Calculated properties

Zn3Zr3N (space group Fd-3m, no. 227), Zn–Zr antisite pair, charge: 0; r2SCAN; close anti-site pair energy 3.26 eV
In5IrLa (space group P4/mmm, no. 123), In–Ir antisite pair, charge: 0; r2SCAN; close anti-site pair energy 2.57 eV
Ca3SiO (space group Imma, no. 74), Ca–Si antisite pair, charge: 0; r2SCAN; close anti-site pair energy 7.49 eV
Co2Si-type Sr2Ge, Ge–Sr antisite pair, charge: 0; r2SCAN; close anti-site pair energy 4.46 eV
WZnN2 (space group P63mc, no. 186), W–Zn antisite pair, charge: 0; r2SCAN; close anti-site pair energy 6.21 eV
CuZrSi (space group Pnma, no. 62), Cu–Si antisite pair, charge: 0; r2SCAN; close anti-site pair energy 1.25 eV
ilmenite-type VCuO3 (space group R-3, no. 148), Cu–V antisite pair, charge: 0; r2SCAN; close anti-site pair energy 1.80 eV
delta-Al3Pd2, Al–Pd antisite pair, charge: 0; r2SCAN; close anti-site pair energy 1.99 eV
ordered Mg0.5Cd0.5GeAs2 (space group I-4, no. 82), Cd–Mg antisite pair, charge: 0; r2SCAN+rVV10; close anti-site pair energy 0.01 eV
Cu2SrO4 (space group I41/a, no. 88), Cu–Sr antisite pair, charge: 0; r2SCAN; close anti-site pair energy 5.10 eV
ScNiGa2 (space group Cmcm), Ga and Ni on each other's sites, charge: 0; r2SCAN; close anti-site pair energy 1.24 eV
Zn5AgCo2Mg2 (space group P4/mbm, no. 127), Co–Zn antisite pair, charge: 0; r2SCAN; close anti-site pair energy -0.24 eV